monoclinic ZrO2 (P21/c), epitaxial constraint: polar phase (101), biaxial strain -2%, orientation chosen by lowest energy for this phase by r2SCAN (remark: not checked against measurements; the monoclinic phase is strongly distorted) -> smallest of the three pseudocubic lattice parameters 4.970 Å, b_pc (a_pc ≤ b_pc ≤ c_pc) 5.222 Å, max(a_pc, b_pc, c_pc) 5.504 Å
Al2Lu (Fd-3m), interstitial Al, in an open site, not as a dumbbell, lowest such form found by RPBE + dilute-defect thermodynamics (remark: not checked against measurements) -> effective formation energy at 300 °C in the stoichiometric crystal 3.75 eV, effective formation energy at 300 °C with 0.2 at.% excess Al 3.26 eV, effective formation energy at 300 °C with 0.2 at.% excess Lu 4.23 eV
gas-phase reaction BHBr2 → BBr + HBr by CCSD(T)//PBE0-D3(BJ) (remark: not checked against measurements) -> ΔH_r(T = 298 K) 328.1 kJ mol⁻¹
cubic tantalum monocarbide (No. 225), B bound to the C vacancy, B adjacent to 6 Ta, counting the cost of creating the vacancy, α-rhombohedral boron as B source, pure C as sink for the removed atom by PBEsol on rescaled r2SCAN geometries (remark: not checked against measurements) -> solution energy without ZPE correction -0.01 eV
Ru(C2H4)(a) → Ru(a) + C2H4(a) on the (0001) face of ruthenium by harmonic transition-state theory on optB88-vdW//rev-vdW-DF2 (remark: the same calculation in rev-vdW-DF2 missed its lab check on barriers) -> base-10 logarithm of the forward reaction rate constant in s⁻¹ at 200 °C 7.7, base-10 logarithm of the forward reaction rate constant in s⁻¹ at 300 °C 8.6, base-10 logarithm of the forward reaction rate constant in s⁻¹ at 400 °C 9.3, log10 of the reverse reaction rate per site in s⁻¹ at unit coverages and 300 °C 8.4
reduced-density amorphous InGaZnO4 (ρ = 5.24 g cm⁻³), O atom (bonded to 1 In, 1 Ga and 1 Zn; 2.73 Å from the defect) at interstitial H (charge -1; as a hydroxyl; nearest metals Ga at 2.5 Å, In at 2.6 Å, Zn at 2.8 Å, In at 3.0 Å and In at 3.1 Å) by LAK on r2SCAN geometries (remark: such values missed their lab check; a learned potential made the glass; metals trap two of the electrons, and in HSE06 such forms are almost never as stable as charge +1) -> ¹⁷O quadrupole coupling constant (C_Q) 5.59 MHz
wurtzite gallium(III) nitride (No. 186), tin on the gallium site (Sn_Ga), charge state +1, free-carrier scattering neglected, directionally averaged by PBEsol (partly with r2SCAN force constants) + T-matrix and Boltzmann transport (remark: the same calculation in r2SCAN missed its lab check on dopants that give free carriers; the defect's scattering is probably a little low) -> κ_L at 300 K with 1 × 10¹⁷ defects/cm³ 224 W m-1 K-1, phonon thermal conductivity at 300 K and a defect density of 1 × 10¹⁸ cm⁻³ 223 W m-1 K-1, lattice thermal conductivity at 300 K for a defect concentration of 1 × 10¹⁹ cm⁻³ 211 W m-1 K-1, phonon thermal conductivity at 300 K and a defect density of 1 × 10²⁰ cm⁻³ 152 W m-1 K-1, κ_L at 300 K with 1 × 10²¹ defects/cm³ 66.2 W m-1 K-1
gaseous AsCl(NEt2), name: chloro(diethylamido)arsenic by ωB97M-V//ωB97X-D3(BJ) (remark: not checked against measurements) -> adiabatic IE 6.65 eV
Cl adatom on Al/Co-terminated CoAl(110) by rev-vdW-DF2 -> d(Cl_ads–Co_surf), shortest 2.34 Å, d(Cl_ads–Al_surf), shortest 2.40 Å
bare monoclinic HfO2(-111), etch step CF3I(g) → CF3 (on 1 Hf and 1 O) + I (on 2 Hf) (CF3I breaking its C-I bond), 1.31 nm² cell by HSE06-D3(BJ)//r2SCAN+rVV10 (remark: not checked against measurements) -> activation energy E_a, referenced to the adsorbed state 2.04 eV, E_TS − E_separated reactants 1.30 eV, reverse barrier 4.44 eV, effective activation energy E_a,eff (largest uphill climb from any state to a later one) 2.04 eV
cubic carbon (No. 227), hydrogen interstitial (H_i), ground-state structure at each charge state q by r2SCAN -> lowest principal value of the force dipole tensor at defect charge q = 0 (positive when it dilates the crystal) 3.4 eV, middle principal value of the elastic dipole tensor P_ij at q = 0 (positive = expands the crystal) 3.4 eV, P_1 in the 0 charge state (elastic dipole principal values ordered P_1 ≥ P_2 ≥ P_3, positive for dilatation of the crystal) 35.2 eV
NH3 adsorbed on the clean Cu(111) surface, intact molecule, surface coverage 1.14 nm^-2 by RPBE (remark: the same calculation in r2SCAN+rVV10 missed its lab check) -> adsorption energy, negative when adsorption is favourable -0.28 eV
SiO2 layer on Si(001), Si dangling bond (backed by three Si, a model of the Pb1 centre) near the interface, 0.6 Å into the Si from interface 2, total charge 0, reaction: Si-H + NH3 → Si-NH2 + H2 by RPBE + transition-state theory with a kT/h prefactor (remark: one path at one site in one model; an end point may not be fully relaxed; more than one step, with one saddle converged; not checked against measurements) -> zero-point-corrected log10 of the reverse reaction rate in s⁻¹ at 125 °C -5.1, zero-point-corrected log10 of the reverse reaction rate in s⁻¹ at 400 °C 2.5
aqueous cleavage of the Hf-N bond of Hf(NH2)3-NHHf(NH2)3 (a cluster model of a nitrogen-rich nitride of Hf) by water, 3 extra explicit H2O, pure water, hydrolysis reaction by ωB97M-V/SMD//B3LYP-D4 (remark: this method missed its lab check; the change with temperature is unreliable; the metal has fewer neighbors than in many solids, so may react far more easily than its film; the metal may hold too few waters; ωB97M-V's barriers on metals are below measured ones; forms with a further bridge, which can be much lower, were left out) -> largest free energy barrier at 80 °C measured from the reactants or any preceding minimum 55.6 kJ mol⁻¹, log10 of the pseudo-first-order Eyring rate constant per bond in s⁻¹ at 80 °C in pure water 4.6, largest free energy barrier at 160 °C measured from the reactants or any preceding minimum 57.0 kJ mol⁻¹, log10 of the pseudo-first-order Eyring rate constant per bond in s⁻¹ at 160 °C in pure water 6.1
gas-phase reaction Mo(NtBu)2(OtBu)2 → Mo(NtBu)2(OtBu) + OtBu by ωB97M(2)//PBE0-D3(BJ) (remark: not checked against measurements) -> bond dissociation enthalpy at 298 K 403.4 kJ mol⁻¹
cleavage of the Sc–O bond by aqueous HF2⁻ in the Sc(OH)F(H2O)-OSc(OH)2(H2O) cluster model of Sc2O3, extra explicit waters: 3, etchant: 1 M, path: new group binds to the metal first by LC-ωPBE-D3(BJ)/SMD//B3LYP-D4 (remark: this method missed its lab check; the change with temperature is unreliable; the metal has fewer neighbors than in many solids, so may react far more easily than its film; the metal may hold too few waters; ωB97M-V's barriers on metals are below measured ones; forms with a further bridge, which can be much lower, were left out) -> log10 of the per-bond transition state theory rate in s⁻¹ at 80 °C in 1 M etchant 5.0
hydroxylated α-Al2O3(0001) surface with 15.3 bridging OH groups per nm², surface O atom (bonded to 2 Al, and to Al of the adsorbate; accepting an H bond from O; level with the adsorbate-free surface's top heavy atom; one of 2 alike) beside the adsorbed product of the step (O)2AlMe* + H2O → (O)2Al(OH)* + CH4 (earlier: AlMe3 monomer binds at O-H and loses Me as CH4, then the grafted group loses Me as CH4 to another O-H), coverage 0.73 × 10¹⁴ cm⁻² by r2SCAN ΔSCF on r2SCAN+rVV10 geometries (remark: its lab check passed, but had no case like this; the product may have lower forms) -> O 1s binding energy (referenced to the vacuum level of the adsorbate-free surface, calibrated to one measured line) 534.02 eV, O 1s BE shift from the substrate signal -0.22 eV, O 1s XPS shift due to initial-state effects, measured from the substrate's own peak -0.60 eV, final-state contribution to the O 1s core-level shift relative to the substrate peak 0.38 eV
the gas-phase reaction BH2F → BF + H2 by ωB97M(2)//PBE0-D3(BJ) (remark: not checked against measurements) -> ΔH_r(T = 298 K) 208.1 kJ mol⁻¹
an isolated pair of neutral Ge and Rb atoms, lowest electronic state found, head-on collision, by centre-of-mass energy by scalar-relativistic r2SCAN (remark: not checked against measurements) -> distance of closest approach at 1 eV 2.242 Å, distance of closest approach at 3 eV 2.019 Å, distance of closest approach at 10 eV 1.700 Å, distance of closest approach at 30 eV 1.406 Å, distance of closest approach at 100 eV 1.093 Å, distance of closest approach at 300 eV 0.833 Å
cubic cobalt monosilicide (No. 198), isolated [111] wire in vacuum, 0.42 nm in diameter,, modeled as a periodic Co5Si5 cell of 10 atoms by RPBE on rescaled r2SCAN geometries (remark: partly reconstructed from the ideal cut; a lower magnetic state may have been missed) -> largest local magnetic moment on any atom 1.65 Bohr magnetons, algebraically smallest magnetic moment on any atom (largest moment defined as positive) -0.57 Bohr magnetons, sum of local magnetic moments per 10-atom cell 2.55 Bohr magnetons
B4 zinc(II) oxide, selenium on the oxygen site (Se_O), charge 0, atom: O with 4 Zn at 1.98 to 1.99 Å, 5.2 Å from the defect by r2SCAN -> QTAIM atomic charge of O in the ground state -1.28 e, change in O Bader charge relative to the perfect crystal -0.01 e
adsorbate-free CoSi2(111) cut to expose an intact Si-Co-Si sandwich layer, O atom (bonded to C, and to Si of the surface; one of 2 alike) of intact adsorbed CO2, coverage 0.91 × 10¹⁴ cm⁻² by PBEsol ΔSCF on r2SCAN+rVV10 geometries (remark: not checked against measurements) -> O 1s binding energy plus the adsorbate-free surface's work function minus the 1s binding energy of O bonded to C in gaseous CO2 -4.48 eV
one Sc atom on free-standing graphene with a Stone-Wales defect, where it lands, in a periodic sheet of 72 atoms by r2SCAN+rVV10 -> E_vac − E_F on the atom's side 3.43 eV
gaseous bis(acetylacetonato)platinum (Pt(acac)2), Pt atom (bonded to 4 O), isolated molecular species by PBEsol ΔSCF on r2SCAN+rVV10 geometries (remark: its lab check passed, but lacked some of these elements; its calibration, in a metal, may not carry over; less sure for a transition metal in a compound) -> binding energy E_b of the platinum 4f7/2 level with respect to the vacuum level on a scale anchored to one measured peak 78.05 eV
pair of neutral Ca and Cr atoms in vacuum, energies in the center-of-mass system, collision at zero impact parameter, lowest state found by scalar-relativistic CCSD(T) (remark: not checked against measurements) -> distance of closest approach at 1 eV 2.238 Å, distance of closest approach at 3 eV 1.947 Å, distance of closest approach at 10 eV 1.482 Å, distance of closest approach at 30 eV 1.206 Å, distance of closest approach at 100 eV 0.924 Å, distance of closest approach at 300 eV 0.699 Å
surface decomposition of SiFI* to SiF* + I* on the Si termination of tetragonal-phase WSi2(112) by harmonic transition-state theory on r2SCAN+rVV10//rev-vdW-DF2 (remark: the same calculation in rev-vdW-DF2 missed its lab check on barriers; the surface itself rearranges; the saddle is mainly another motion than the bond's breaking) -> log10 of the reverse reaction rate per site in s⁻¹ at unit coverages and 300 °C 9.0
pristine (001) facet of C54-type TiSi2, surface Ti atom (bonded to 8 Si, and to O of the adsorbate; 0.2 Å above the adsorbate-free surface's top heavy atom) beside intact adsorbed OH, coverage 0.64 × 10¹⁴ cm⁻² by RPBE ΔSCF on r2SCAN+rVV10 geometries (remark: its lab check passed, but had no case like this; the thin slab distorts; the surface is metastable, as it has a lower form; its calibration, in a metal, may not carry over) -> Ti 2p3/2 binding energy (referenced to the Fermi level, calibrated to one measured line) 454.43 eV
clean (110) facet of W, reaction HfCl4 → HfCl3* + Cl* at a full inhibitor layer of butyl(dimethylamino)dimethylsilane (bound by SiMe2(nBu)(NMe2) → SiC8H20N* + ½ H2; 2.0 per nm²), less one molecule per cell,, 1.48 nm² surface unit cell by r2SCAN+rVV10 -> Bader charge of the reacting W atom at the transition state 0.02 e, Bader charge of the reacting Hf atom at the transition state 1.80 e, Bader charge of the reacting Cl atom at the transition state -0.69 e
rupture of the Si–Br bond of the post-halogen-etch silicon model cluster SiH2(SiH3)–Br by HF(aq), plus 3 explicit H2O, etchant conc. 1 M, proceeding associatively by DLPNO-CCSD(T)/CBS//B3LYP-D4 plus ωB97M-V/SMD solvation (remark: this method missed its lab check) -> free energy of the pre-reaction complex with respect to the isolated reactants at 25 °C 34.6 kJ mol⁻¹, Gibbs free energy of the intermediate (adduct) relative to the separated reactants at 25 °C 10.0 kJ mol⁻¹, relative Gibbs energy of the post-reaction complex (25 °C, separated reactants as zero) -8.1 kJ mol⁻¹
wurtzite-structure AlN containing 8.33 at.% magnesium and 8.33 at.% silicon relative to total cations, zero external stress, random alloy modelled by one Al40Mg4Si4N48 SQS, no domain walls by HSE06 (remark: not checked against measurements) -> stiffness matrix element C11 390 GPa, stiffness matrix element C12 137 GPa, stiffness matrix element C13 108 GPa, stiffness matrix element C33 359 GPa, stiffness matrix element C44 118 GPa
IrI2 adsorbed at the (011) face of IrSi with Si termination (axis convention b < a < c) by RPBE//rev-vdW-DF2 (remark: the same calculation in rev-vdW-DF2 missed its lab check) -> formation energy with Ir(s), HI(g) and H2(g) as reference states -1.43 eV
gaseous GeF4(OMe2), name: (dimethyl ether)tetrafluorogermanium by ωB97X-D3(BJ) -> stockholder (Hirshfeld) charge on Ge 0.66 e, lowest Hirshfeld partial charge on any F atom -0.25 e, most positive Hirshfeld charge on a single F atom -0.21 e, Hirshfeld charge on the dimethyl ether ligand 0.23 e